thallium chromium plutonium sulfide Tl₃Cr₂PuS₆ [C2/m, monoclinic]; r²SCAN; site-projected magnetic moment of Cr: 2.85 μB; site-projected magnetic moment of Pu: 4.65 μB